Calculated properties

NaCuTe (P4/nmm) was studied in r2SCAN+rVV10, where its lowest optical phonon frequency equals -26 cm⁻¹ and its highest zone-centre vibrational frequency including the LO shift equals 188 cm⁻¹.
Ba3I5Cl (Amm2) was studied in r2SCAN+rVV10, where its lowest optical phonon frequency equals -33 cm⁻¹ and its frequency of the highest phonon mode equals 146 cm⁻¹.
lanthanum tantalate (LaTaO4) (Cmc21) was studied in r2SCAN+rVV10, where its lowest optical phonon frequency equals 55 cm⁻¹, its highest zone-centre vibrational frequency including the LO shift equals 851 cm⁻¹, its total width of the hyperbolic bands equals 630 cm⁻¹ and its wavenumber of the lowest infrared-active vibration equals 79 cm⁻¹.
SrLaBr5 (P21/m) was studied in r2SCAN+rVV10, where its lowest optical phonon frequency equals 30 cm⁻¹ and its frequency of the highest phonon mode equals 196 cm⁻¹.